Task: estimate the PET-OMat-S (machine-learned potential) result for Ga incorporated on the Zn sublattice (GaZn) (site 1 of 2) in Cd$_3$ZnS$_4$ [P3m1, No. 156] (1/6 substitution).
Answer: substitution energy 0.82 eV

Q: What does DFT (PBEsol) give for Zn incorporated on the Cu sublattice (ZnCu) in Ba$_2$Pd$_6$CuP [R$\bar{3}$m, No. 166] (1/4 substitution)?
A: The substitution energy is -0.64 eV.

Q: What does PBEsol+D3(BJ) give for S substituting for C (site 2 of 5) in SiC [P3m1] (1 in 20) (remark: doubtful: it includes the strain energy of another functional's geometry)?
A: The substitution energy is 1.85 eV.

Q: What does PET-OMat-S (machine-learned potential) give for In substituting for Al (4-fold site) in CaPtAl4 [P21/m] (1 in 16)?
A: The substitution energy is 0.74 eV.

Q: What does PET-OMAD-S (machine-learned potential) give for Cl substituting for Te (site 2 of 2) in Y6As2PTe3 [P-1] (1 in 9)?
A: The substitution energy is 0.02 eV.

Task: estimate the rev-vdW-DF2 result for Sb substituting for V in WVS2Te2 [P-6m2] (1 in 4).
Answer: substitution energy 2.95 eV

Task: estimate the HSE06 hybrid DFT result for Te substituting for S (site 2 of 3) in BeZn5S3Se3 [Cm] (1 in 9).
Answer: substitution energy 0.98 eV

Task: estimate the r²SCAN+SOC result for Pb incorporated on the Sb sublattice (PbSb) in Cu$_4$InSb [F$\bar{4}$3m, No. 216] (1/4 substitution).
Answer: substitution energy 0.05 eV

Task: estimate the HSE06 hybrid DFT result for Al incorporated on the Sc sublattice (AlSc) (site 3 of 4) in YSc$_7$N$_8$ [Pmmm, No. 47] (1/14 substitution).
Answer: substitution energy 2.68 eV

Q: What does HSE06 hybrid DFT give for Zn incorporated on the Cu sublattice (ZnCu) (site 3 of 3) in Cu$_2$C$_3$S$_3$ [P$\bar{1}$, No. 2] (1/8 substitution) (remark: doubtful: it includes the strain energy of another functional's geometry)?
A: The substitution energy is -0.63 eV.

Q: What does vdW-DF2 give for In incorporated on the Pb sublattice (InPb) in BaCaPb [Pnma, No. 62] (1/8 substitution) (remark: doubtful: it includes the strain energy of another functional's geometry)?
A: The substitution energy is 0.89 eV.

Q: What does DFT (PBEsol) give for Fe incorporated on the Ta sublattice (FeTa) in thoreaulite (Ta$_2$SnO$_6$) (1/8 substitution)?
A: The substitution energy is 7.13 eV.

Q: What does r2SCAN meta-GGA give for Te incorporated on the Mg sublattice (TeMg) in zinc-blende MgSe [F$\bar{4}$3m, No. 216] (1/27 substitution)?
A: The substitution energy is 4.46 eV.

Q: What does r2SCAN meta-GGA give for Sr incorporated on the Na sublattice (SrNa) in cubic NaO$_3$Cl (1/8 substitution)?
A: The substitution energy is 0.51 eV.

Q: What does r²SCAN+rVV10 give for Mn incorporated on the Ni sublattice (MnNi) in Nb$_3$NiS$_6$ [P6$_3$22, No. 182] (1/4 substitution)?
A: The substitution energy is -1.29 eV.

Q: What does r²SCAN+SOC give for Hg incorporated on the Al sublattice (HgAl) (site 1 of 2) in CuAl$_3$ [I4/mmm, No. 139] (1/24 substitution)?
A: The substitution energy is 0.45 eV.